When PdNiIn2 intermetallic (space group Fm-3m) is calculated with r2SCAN, the formation energy is -0.3 eV/atom.

We ran mBEEF on Hf2ZrWN4 (hafnium zirconium tungsten nitride) (space group P3m1) and found that its formation energy is -1.3 eV/atom.

We ran PET-OMat-S (machine-learned potential) on Pt2CoIn (space group P4/mmm) and found that its formation energy is -0.2 eV/atom.

We ran PET-MAD-S 1.6 (machine-learned potential) on VNbN2 (space group Pmm2) and found that its formation energy is -1.3 eV/atom.

We ran MACE-MPA-0 (machine-learned potential) on Pd3Si (palladium silicide) (space group Pm-3m) and found that its formation energy is -0.4 eV/atom. Measurements on Pd3Si (Pnma) find a formation enthalpy of -253 kJ/mol (298 K).

When Ga5P3Se3 (space group Pmm2) is calculated with rSCAN, the formation energy is -0.6 eV/atom.

When YAgSSe (space group Cmm2) is calculated with rMS-RPBEl, the formation energy is -1.3 eV/atom.

We ran MS-PBEl on In4NAs2P (space group R3m) (remark: doubtful: it includes the strain energy of another functional's geometry) and found that its formation energy is 0.0 eV/atom.

When GeSi5C6 (space group P-4m2) is calculated with PBEsol, the formation energy is -0.2 eV/atom.

When Zr2VN (space group Immm) is calculated with LAK (remark: doubtful: it includes the strain energy of another functional's geometry), the formation energy is -0.8 eV/atom.

When RuCu2 intermetallic (space group Immm) is calculated with r2SCAN, the formation energy is 0.3 eV/atom.

We ran r²SCAN+SOC on Nb6CN2 (space group P312) and found that its formation energy is -0.9 eV/atom.

We ran HSE06 on LuZr3N4 (lutetium zirconium nitride) (space group Pm-3m) (remark: doubtful: it includes the strain energy of another functional's geometry) and found that its formation energy is -1.9 eV/atom.

When CuPdP (copper palladium phosphide) (space group F-43m) is calculated with r2SCAN, the formation energy is -0.2 eV/atom.

When NaKAuP (space group Ama2) is calculated with HSE06 (remark: doubtful: it includes the strain energy of another functional's geometry), the formation energy is -0.5 eV/atom.

When KScS2 (potassium scandium sulfide) (space group R-3m) is calculated with PBEsol, the formation energy is -1.8 eV/atom.